At the DD-r2SCAN level, a nearest-neighbor v_Mg–H_i pair in magnesium oxide [Fm-3m] (charge-state-specific ground-state geometry) (remark: not checked against measurements) shows a relaxation volume (charge +1, Fermi level at the valence band top) of 3.5 Å³ and a relaxation volume (charge +1, Fermi level at the conduction band bottom) of 13.8 Å³.

According to DFT-PBEsol, scandium trialuminide [Pm-3m] (L1_2 structure, uniaxial tension along [100], all other stress components relaxed) (remark: past the first instability in r2SCAN) has a true tensile stress (at 15% tensile strain) of 15.0 GPa, a true tensile stress (at 17.5% tensile strain) of 15.8 GPa, a true tensile stress (at 20% tensile strain) of 16.7 GPa, a true tensile stress (at 22.5% tensile strain) of 17.5 GPa, a true tensile stress (at 25% tensile strain) of 18.0 GPa and a true tensile stress (at 27.5% tensile strain) of 18.3 GPa.

According to DFT-r2SCAN, a nearest-neighbor O_Se–v_W pair in 2H-tungsten diselenide [P6_3/mmc] (2H polytype, at the measured lattice, charge -2, atom: W with 1 O at 1.95 Å and 5 Se at 2.49 to 2.57 Å, 2.0 Å from the defect) (remark: the ground state's spin is unsure) has a Bader charge of W (ground state) of 1.47 e.

At the RPBE level, Mn at the Rh Σ3 (112)[1-10] symmetric tilt GB (fcc) (one solute per 0.71 nm² of boundary area) (remark: only its sign in r2SCAN was checked against measurements) shows a Rice-Wang change in the work of separation per solute atom (negative if embrittling) (solute at its most stable site on either fracture surface) of -0.11 eV.

At the DFT-PBEsol level, Hf-substituted perovskite SrTiO3 (1 Hf on Ti sites per 4 formula units) ((001) epilayer with -2% biaxial strain, sp. gr. P4) (remark: not checked against measurements; for one orientation of the dopants) shows a strain energy relative to the stress-free cell of 21.7 meV per formula unit and a mean in-plane stress (positive if tensile) of -4.2 GPa.

According to ωB97X-D3(BJ), gaseous ZnEt(NEtMe) (name: ethyl(ethylmethylamido)zinc) has a Zn-C distance (center to ligand) of 1.941 Å, a Zn-N distance of 1.821 Å and a C-Zn-N angle of 179 degrees.

According to DFT-r2SCAN, CoSi2 [Fm-3m] (fluorite-type structure, in tension along [210], other stresses relaxed) (remark: past the first instability in r2SCAN) has a shortest Si-Si distance (among the unstrained crystal's neighbours, at the highest stress) of 2.41 Å, a longest Si-Si distance (among the unstrained crystal's neighbours, at the highest stress) of 3.60 Å, a shortest Co-Si distance (among the unstrained crystal's neighbours, at the highest stress) of 2.36 Å and a longest Co-Si distance (among the unstrained crystal's neighbours, at the highest stress) of 2.65 Å.

At the DFT-r2SCAN level, an O atom (bonded to 2 In and 1 Zn; 2.73 Å from the defect) at an O vacancy (charge 0; the missing O was bonded to 1 In, 2 Ga and 1 Zn; nearest metals Zn at 1.7 Å, Ga at 1.8 Å, Ga at 1.9 Å, In at 2.5 Å and Zn at 3.7 Å) in InGaZnO4 in a low-density amorphous state at 5.24 g/cm³ (remark: such values missed their lab check; a learned potential made the glass) shows a quadrupole coupling C_Q of ¹⁷O of 4.42 MHz and a field-gradient asymmetry η of 0.57.

At the DD-r2SCAN level, a nearest-neighbor C_O–F_O pair in monoclinic hafnium oxide (charge-state-specific ground-state geometry) (remark: not checked against measurements) shows a relaxation volume (charge -1, Fermi level at the valence band top) of 8.8 Å³, a relaxation volume (charge -1, Fermi level at the conduction band bottom) of 7.6 Å³, a slope of the formation energy with tensile biaxial strain in the (001) plane (charge -1, Fermi level at the valence band top) of -119 meV/% and a slope of the formation energy with tensile strain under uniaxial stress along [100] (charge -1, Fermi level at the valence band top) of -113 meV/%.

At the HSE06 on r2SCAN geometries level, an In atom (bonded to 6 O; to 5 O without the defect; 3.72 Å from the defect) at an O vacancy holding one H (charge -1; as H on metal; the missing O was bonded to 1 In and 2 Ga; nearest metals Ga at 1.6 Å, Ga at 2.2 Å, In at 2.5 Å, Ga at 2.7 Å and Ga at 3.5 Å) in In-Ga-Zn oxide (amorphous, 2:3:1 metal atomic ratio) (remark: such values missed their lab check, which had only other elements; a learned potential made the glass; it may ionize in a larger cell; metals trap two of the electrons, and in HSE06 such forms are almost never as stable as charge +1) shows a quadrupole coupling C_Q of ¹¹⁵In of -111 MHz.

At the DFT-r2SCAN level, an N vacancy near the interface of Si3N4 on the polar faces of GaN (1.4 Å into the amorphous Si3N4 from interface 2, the N face, (000-1), of GaN against Si3N4, total charge +2, reaction: H in the N vacancy → the vacancy + H on a nearby anion) (remark: one path at one site in one model; not checked against measurements) shows a forward barrier of 0.99 eV, a reverse barrier of 2.46 eV and a reaction energy (final less initial state) of -1.47 eV.

At the DFT-r2SCAN level, the point defect Ge_N in wurtzite aluminum nitride [P6_3mc] (q = -1) (remark: such values missed their lab check) shows an initial-state N 1s binding-energy shift from the perfect crystal (mean over 4 atoms 3.2 Å from the defect's centre, the lower in value of 2 sorts there) of -0.64 eV and an initial-state N 1s binding-energy shift from the perfect crystal (mean over 6 atoms 3.2 Å from the defect's centre, the higher in value of 2 sorts there) of -0.59 eV.

According to optB88-vdW//rev-vdW-DF2, the reaction RuCp2* → Ru(Cp)* + (Cp)* on Ru(0001) precovered with 1.9 (Cp) per nm² (surface cell area 1.59 nm²) (remark: the same calculation in rev-vdW-DF2 missed its lab check on clean surfaces' barriers; DFT didn't follow the whole path; it binds differently on the clean surface; the clean surface's value is doubtful) has an energy of the transition state less that on the clean surface, both relative to the gas of 0.61 eV.

At the LAK + Boltzmann transport with a constant mean free path level, YNiGe [Pnma] (geometry optimized at the r²SCAN level, axis convention b < a < c) (remark: the same calculation in r2SCAN missed its lab check) shows an apparent carrier density from the size of the mean Hall coefficient at 295 K of 2.49 ×10²² cm⁻³ and a Hall mobility at 295 K per nm of mean free path of 1.55 cm²/(V s).

According to ωB97M-V/SMD//B3LYP-D4, aqueous Ge-Si scission with HF2⁻ as the etching species (GeH(OH)2-SiH3 cluster for SiGe) (microsolvated by 3 additional H2O, c(etchant) = 1 mol/L, direct path without an adduct) (remark: this method missed its lab check) has a Gibbs energy of the reactant complex relative to the separated reactants (25 °C) of 18.4 kJ/mol, a Gibbs energy of the first transition state relative to the separated reactants (Ge-F forms, Ge-Si breaks and 2 H transfers, 25 °C) of 141.5 kJ/mol, a Gibbs energy of the intermediate relative to the separated reactants (with the bond broken and a new group on the center, 25 °C) of 131.6 kJ/mol, a Gibbs energy of the second transition state relative to the separated reactants (3 H transfers, 25 °C) of 133.5 kJ/mol and a Gibbs energy of the product complex relative to the separated reactants (25 °C) of -33.4 kJ/mol.

According to rev-vdW-DF2, the reaction SiH2Br* → SiHBr* + H* on Si-terminated ZrSi2(021) (axes c < a < b) (remark: this method missed its lab check) has an activation barrier from the adsorbed reactant of 0.51 eV.

At the r2SCAN-D4//ωB97X-D3(BJ) level, gaseous GeCl(OMe) (name: chloro(methoxo)germanium) (remark: not checked against measurements) shows a vertical ionization energy of 10.09 eV, an adiabatic ionization energy of 9.46 eV, a vertical electron affinity of 0.53 eV, an adiabatic electron affinity of 0.88 eV and an anion vertical detachment energy of 1.30 eV.

At the HSE06 (partly with r2SCAN force constants) + T-matrix and Boltzmann transport level, the point defect Ag_Ga in zinc-blende gallium arsenide [F-43m] ([defect] = 1×10²⁰ cm⁻³, q = -2, ignoring scattering from mobile carriers) (remark: the same calculation in r2SCAN missed its lab check on dopants that give free carriers; the defect's scattering is probably a little low) shows a lattice thermal conductivity at 200 K of 36.1 W/(m K), a lattice thermal conductivity at 400 K of 20.2 W/(m K) and a lattice thermal conductivity at 600 K of 14.2 W/(m K).

According to LC-ωPBE-D3(BJ)/SMD//B3LYP-D4, aqueous-phase oxidation by the HO2⁻ anion of the Ge–H bond in SiGe modeled as a GeH(SiH3)(OH)–H cluster (multistep oxidation in 1 M etchant with 3 extra explicit solvent waters) (remark: this method missed its lab check; ωB97M-V's barriers for Ge and SiGe are far above those from measured etch rates) has a Gibbs energy barrier at 25 °C (largest rise from the reactants or any minimum reached first) of 138.5 kJ/mol and a log10 of the Eyring rate per bond in s⁻¹ (25 °C, 1 mol/L of etchant) of -11.5.

At the DFT-r2SCAN level, an O atom (bonded to 2 In and 3 Zn; 3.31 Å from the defect) at an O vacancy (charge 0; the missing O was bonded to 1 In and 3 Zn; nearest metals Zn at 1.7 Å, Zn at 1.8 Å, Zn at 2.1 Å, In at 2.2 Å and Zn at 2.9 Å) in amorphous In-Zn-O with In:Zn = 1:5 (remark: such values missed their lab check; a learned potential made the glass; it may ionize in a larger cell; the sign means little, as η is near 1) shows a quadrupole coupling C_Q of ¹⁷O of -2.75 MHz and a field-gradient asymmetry η of 0.90.

According to r2SCAN+rVV10, a free-standing wurtzite (P6_3mc) ZnO(0001) slab with 2 cation layers (OH⁻/H⁺ adsorbed on the positive/negative polar surface, 2 of each per 2×2 supercell of area 36 Å²) (remark: not checked against measurements) has a polar displacement in the film's middle as a share of the bulk's (along the bulk's direction) of 103 %, a polar displacement of the cations relative to the anions in the film's middle (in-plane magnitude) of 0.035 Å and a polar displacement of the cations relative to the anions in the film's middle (toward the positive face) of 0.640 Å.

At the r2SCAN + transition-state theory with r2SCAN vibrations level, the point defect Sc_i in ScAl [Pm-3m] (remark: this method missed its lab check on diffusion in compounds; its lowest form is Sc on Al's site plus Al interstitial; a lower path may exist; uses lower magnetic states in which it wasn't relaxed) shows a log10 of the defect's own diffusion coefficient in cm²/s at 300 °C of -13.5.

At the DFT (LDA) level, (Zn, Hf)-codoped w-Al0.75Sc0.25N with Zn on 2.08% and Hf on 2.08% of cation sites (fully relaxed, single Al34Sc12HfZnN48 SQS, single domain) (remark: not checked against measurements) shows an elastic constant C11 of 319 GPa, an elastic constant C12 of 154 GPa, an elastic constant C13 of 137 GPa, an elastic constant C33 of 227 GPa and an elastic constant C44 of 99 GPa.

At the CCSD(T)//ωB97X-D3(BJ) level, gaseous InBr3(CO) (name: tribromo(carbonyl)indium) (remark: not checked against measurements) shows a vertical ionization energy of 10.63 eV, an adiabatic ionization energy of 9.95 eV, a vertical electron affinity of 0.76 eV, an adiabatic electron affinity (the anion is in loosely held pieces) of 2.21 eV and an anion vertical detachment energy (the anion is in loosely held pieces) of 3.38 eV.